Simulation summary

baddeleyite-type HfO2, B replacing Hf, charge state +3, off-site B (interstitial–vacancy-like), free-carrier scattering neglected, directionally averaged
functional: HSE06 (partly with r2SCAN force constants) + T-matrix and Boltzmann transport
remark: the same calculation in r2SCAN missed its lab check on dopants that give free carriers; the defect's scattering is probably a little low; the host's anharmonic force constants fit less well than usual
threshold defect concentration (10% decrease in lattice thermal conductivity κ_lat, 300 K): 2e+19 cm^-3
threshold defect concentration (50% decrease in lattice thermal conductivity κ_lat, 300 K): 2.9e+20 cm^-3

sapphire (Al2O3), Ni interstitial, neutral defect, directionally averaged
functional: r2SCAN + T-matrix and Boltzmann transport
remark: this method missed its lab check
threshold defect concentration (10% decrease in lattice thermal conductivity κ_lat, 300 K): 1.5e+19 cm^-3
threshold defect concentration (50% decrease in lattice thermal conductivity κ_lat, 300 K): 2.1e+20 cm^-3

cubic diamond (C), Be substitutional, q = +1, 3 unpaired spins, without phonon-carrier scattering
functional: PBEsol (partly with r2SCAN force constants) + T-matrix and Boltzmann transport
remark: the same calculation in r2SCAN missed its lab check on dopants that give free carriers; leaves out scattering by the defect's spin or reorientation; from a small supercell, whose images affect the defect strongly
threshold defect concentration (10% decrease in lattice thermal conductivity κ_lat, 300 K): 3.1e+18 cm^-3
threshold defect concentration (50% decrease in lattice thermal conductivity κ_lat, 300 K): 4.8e+19 cm^-3

zinc-blende GaAs (F-43m), Ta on Ga's site, charge +1, 1 unpaired electron, no free-carrier scattering
functional: r2SCAN + T-matrix and Boltzmann transport
remark: this method missed its lab check on dopants that give free carriers; the defect's scattering is probably a little low; leaves out scattering by the defect's spin or reorientation; the force constants are rough; sensitive to a small gap between the defect's levels
threshold defect concentration (10% decrease in lattice thermal conductivity κ_lat, 300 K): 4.1e+18 cm^-3
threshold defect concentration (50% decrease in lattice thermal conductivity κ_lat, 300 K): 7.9e+19 cm^-3

corundum-type Ga2O3, S replacing O, neutral defect, directionally averaged
functional: HSE06 (partly with r2SCAN force constants) + T-matrix and Boltzmann transport
remark: the same calculation in r2SCAN missed its lab check
threshold defect concentration (10% decrease in lattice thermal conductivity κ_lat, 300 K): 9.5e+19 cm^-3

Si-I, Sr substitutional, net charge +1 e, 1 unpaired e⁻, Sr relaxed away from the ideal site, free-carrier scattering not included
functional: PBEsol (partly with r2SCAN force constants) + T-matrix and Boltzmann transport
remark: the same calculation in r2SCAN missed its lab check on dopants that give free carriers; leaves out scattering by the defect's spin or reorientation; rough, as its spin state depends on the k-points; rough, as an atom is too loosely held to be harmonic; rough, as it relaxed to another structure than r2SCAN's; that move may be an artifact of one k-point; sensitive to a small gap between the defect's levels
threshold defect concentration (10% decrease in lattice thermal conductivity κ_lat, 300 K): 4.6e+17 cm^-3
threshold defect concentration (50% decrease in lattice thermal conductivity κ_lat, 300 K): 1.5e+19 cm^-3